Task: estimate the DFT-HSE06 result for Cl8Li3MgTl3 (R-3m).
Answer: calculated bandgap energy 2.8 eV

Q: What does DFT-HSE06 give for Ge3ScTe6 (P21/m)?
A: The calculated bandgap energy is 0.0 eV.

Task: estimate the DFT-r2SCAN result for GdKO8Se2 (P-3m1).
Answer: calculated bandgap energy 4.6 eV

Q: What does DFT-HSE06 give for NS4Sc5 (I4/mmm)?
A: The calculated bandgap energy is 0.0 eV.

Q: What does r2SCAN+rVV10 give for K6OPo2 (P-3m1)?
A: The calculated bandgap energy is 1.6 eV.

Q: What does DFT-HSE06 give for SrRhNpO6 (P-31c)?
A: The calculated bandgap energy is 1.9 eV.

Task: estimate the DFT-r2SCAN result for AlLaNiPd (P-3m1).
Answer: calculated bandgap energy 0.0 eV

Q: What does DFT-HSE06 give for C16H12Br2CuN2O2 (P-1)?
A: The calculated bandgap energy is 2.8 eV.